{"formula": "Ag5In", "sg": "P-62m", "case": "Ga substituting for In, 1 in 6", "xc": "r2SCAN meta-GGA", "substitution energy [eV]": 0.28}
{"formula": "chalcopyrite silver aluminium diselenide", "sg": "#122", "case": "substitutional Pd on the Ag site (Pd_Ag), substitution level 1/10", "xc": "AM05", "remark": "doubtful: it includes the strain energy of another functional's geometry", "substitution energy [eV]": 0.88}
{"formula": "Hf3NiSi3", "sg": "#12", "case": "substitutional Co on the Ni site (Co_Ni), substitution level 1/6", "xc": "GGA-PBEsol", "substitution energy [eV]": 0.16}
{"formula": "Pd7In", "sg": "#225", "case": "substitutional Zn on the In site (Zn_In), substitution level 1/4", "xc": "GGA-PBEsol", "substitution energy [eV]": 0.50}
{"formula": "Zn2AlNO2", "sg": "#36", "case": "substitutional Pb on the Al site (Pb_Al), substitution level 1/6", "xc": "r2SCAN meta-GGA", "substitution energy [eV]": 6.60}
{"formula": "L12 Pt3In", "sg": "#221", "case": "substitutional W on the In site (W_In), substitution level 1/8", "xc": "HSE06 hybrid DFT", "substitution energy [eV]": -0.13}
{"formula": "Ti6Rh7Al16", "sg": "#225", "case": "substitutional Ni on the Rh site (Ni_Rh) (site 1 of 2), substitution level 1/7", "xc": "PET-OMat-S (machine-learned potential)", "substitution energy [eV]": 0.59}
{"formula": "Ca2Nb3O8", "sg": "#12", "case": "substitutional Sb on the Nb site (Sb_Nb) (site 2 of 2), substitution level 1/6", "xc": "GGA-PBEsol", "substitution energy [eV]": 3.77}
{"formula": "dicalcium stannate", "sg": "#55", "case": "substitutional vanadium on the Ca site, substitution level 1/8", "xc": "TM", "remark": "doubtful: it includes the strain energy of another functional's geometry", "substitution energy [eV]": 3.32}
{"formula": "Sc5Si2Sb", "sg": "#69", "case": "substitutional Nb on the Sc site (Nb_Sc) (9-fold site), substitution level 1/20", "xc": "SevenNet-0 (machine-learned potential)", "substitution energy [eV]": 0.67}
{"formula": "SrLa2InN", "sg": "#10", "case": "substitutional Ge on the In site (Ge_In), substitution level 1/6", "xc": "vdW-DF3-opt1", "remark": "doubtful: it includes the strain energy of another functional's geometry", "substitution energy [eV]": -0.33}
{"formula": "UAs", "sg": "Fm-3m", "case": "Si substituting for As, 1 in 16", "xc": "GGA-PBEsol", "substitution energy [eV]": 1.49}
{"formula": "La2AsSb", "sg": "R-3m", "case": "P substituting for As, 1 in 7", "xc": "MACE-MPA-0 (machine-learned potential)", "substitution energy [eV]": 0.02}
{"formula": "CaMg2Pd9", "sg": "P4/mmm", "case": "Pb substituting for Mg, 1 in 4", "xc": "PET-OMat-S (machine-learned potential)", "substitution energy [eV]": 0.80}
{"formula": "Y5ScSb6", "sg": "#12", "case": "substitutional Ge on the Sb site (Ge_Sb) (site 2 of 2), substitution level 1/18", "xc": "GGA-PBEsol", "substitution energy [eV]": 0.96}
{"formula": "Pd13In3", "sg": "Amm2", "case": "Ga substituting for In (next to 1 In and 11 Pd), 1 in 6", "xc": "BEEF-vdW", "remark": "doubtful: it includes the strain energy of another functional's geometry", "substitution energy [eV]": -0.10}
{"formula": "Cd3HgS3Se", "sg": "#8", "case": "substitutional In on the Hg site (In_Hg), substitution level 1/4", "xc": "r2SCAN meta-GGA", "substitution energy [eV]": -0.36}
{"formula": "MgRh2NiC", "sg": "#123", "case": "substitutional Co on the Rh site (Co_Rh), substitution level 1/12", "xc": "HSE06 hybrid DFT", "substitution energy [eV]": 1.49}
{"formula": "Na2RaAs2", "sg": "#139", "case": "substitutional Si on the As site (Si_As), substitution level 1/18", "xc": "GGA-PBEsol", "substitution energy [eV]": 1.41}
{"formula": "Mg2Ga2Al3", "sg": "#12", "case": "substitutional In on the Ga site (In_Ga), substitution level 1/8", "xc": "MS-PBEl", "remark": "doubtful: it includes the strain energy of another functional's geometry", "substitution energy [eV]": 0.55}
{"formula": "BaCu2O2", "sg": "I41/amd, no. 141", "case": "B dopant on a Cu site, 1 in 12", "xc": "PET-OMat-S (machine-learned potential)", "substitution energy [eV]": -0.63}
{"formula": "diamond-cubic germanium", "sg": "#227", "case": "Ru on a lattice site (Ru_Ge), substitution level 1/54", "xc": "r2SCAN meta-GGA", "substitution energy [eV]": 1.24}
{"formula": "Ca2Ir4NiP3", "sg": "P-4m2", "case": "Cu substituting for Ir (site 3 of 3), 1 in 12", "xc": "DFT-LDA", "remark": "doubtful: it includes the strain energy of another functional's geometry", "substitution energy [eV]": 0.40}
{"formula": "stannite Cu2HgGeS4", "case": "substitutional Ca on the Hg site (Ca_Hg), substitution level 1/4", "xc": "HSE06 hybrid DFT", "remark": "doubtful: it includes the strain energy of another functional's geometry", "substitution energy [eV]": -3.50}
{"formula": "PdAu9Ag2", "sg": "P4/mmm", "case": "Ga substituting for Au (site 3 of 4), 1 in 36", "xc": "PET-MAD-S 1.6 (machine-learned potential)", "substitution energy [eV]": -0.16}
{"formula": "WSi", "sg": "#129", "case": "substitutional Bi on the Si site (Bi_Si), substitution level 1/16", "xc": "DFT-LDA", "remark": "doubtful: it includes the strain energy of another functional's geometry", "substitution energy [eV]": 4.10}
{"formula": "Zr5InPb3", "sg": "#193", "case": "substitutional Hg on the In site (Hg_In), substitution level 1/4", "xc": "r²SCAN+SOC", "remark": "doubtful: it includes the strain energy of another functional's geometry", "substitution energy [eV]": -0.03}
{"formula": "Zr7C3N4", "sg": "#8", "case": "substitutional Si on the C site (Si_C) (site 2 of 3), substitution level 1/9", "xc": "r²SCAN+SOC", "remark": "doubtful: it includes the strain energy of another functional's geometry", "substitution energy [eV]": 3.59}
{"formula": "MgRh2", "sg": "#227", "case": "substitutional In on the Mg site (In_Mg), substitution level 1/8", "xc": "MS0", "remark": "doubtful: it includes the strain energy of another functional's geometry", "substitution energy [eV]": 0.54}
{"formula": "Ti4In2C", "sg": "#141", "case": "substitutional Nb on the Ti site (Nb_Ti) (13-fold site), substitution level 1/16", "xc": "HSE06 hybrid DFT", "substitution energy [eV]": 0.18}
{"formula": "CoNi3Ge2Si2", "sg": "#38", "case": "substitutional Al on the Co site (Al_Co), substitution level 1/4", "xc": "MACE-MPA-0 (machine-learned potential)", "substitution energy [eV]": 1.14}
{"formula": "In3P2Sb", "sg": "#4", "case": "substitutional Sn on the Sb site (Sn_Sb), substitution level 1/4", "xc": "vdW-DF2", "remark": "doubtful: it includes the strain energy of another functional's geometry", "substitution energy [eV]": 0.61}